DFT results

Within HISS, a (010) slab of orthorhombic NbMo4 [Fmmm] (9.0 Å film) is found to have a calculated band gap of 0.00 eV.